Computed values

According to r2SCAN + SOC, CB electrons in double perovskite Na<sub>2</sub>LiAlH<sub>6</sub> has a Seebeck coefficient at 600 K and a carrier concentration of 1e+18 cm⁻³ of -670 uV/K, a Seebeck coefficient at 600 K and a carrier concentration of 1e+19 cm⁻³ of -473 uV/K, a Seebeck coefficient at 600 K and a carrier concentration of 1e+20 cm⁻³ of -282 uV/K and a Seebeck coefficient at 600 K and a carrier concentration of 1e+21 cm⁻³ of -123 uV/K.

According to r2SCAN + SOC, CB electrons in Ag1 O6 Sb1 Sr3 (R-3c) has a Seebeck coefficient at 600 K and a carrier concentration of 1e+18 cm⁻³ of -462 uV/K, a Seebeck coefficient at 600 K and a carrier concentration of 1e+19 cm⁻³ of -268 uV/K and a Seebeck coefficient at 600 K and a carrier concentration of 1e+20 cm⁻³ of -103 uV/K.

At the HSE06 + SOC level, electrons in fluorite CdF2 (Fm-3m) shows a Seebeck coefficient at 600 K and a carrier concentration of 1e+18 cm⁻³ of -471 uV/K, a Seebeck coefficient at 600 K and a carrier concentration of 1e+19 cm⁻³ of -276 uV/K and a Seebeck coefficient at 600 K and a carrier concentration of 1e+20 cm⁻³ of -108 uV/K.

According to HSE06 + SOC, CB electrons in La2 O7 Sr1 W1 (P2<sub>1</sub>/c) (remark: The electrons are so heavy that they may hop rather than move in bands, which the calculation assumes) has a Seebeck coefficient at 600 K and a carrier concentration of 1e+18 cm⁻³ of -779 uV/K, a Seebeck coefficient at 600 K and a carrier concentration of 1e+19 cm⁻³ of -580 uV/K, a Seebeck coefficient at 600 K and a carrier concentration of 1e+20 cm⁻³ of -382 uV/K and a Seebeck coefficient at 600 K and a carrier concentration of 1e+21 cm⁻³ of -189 uV/K.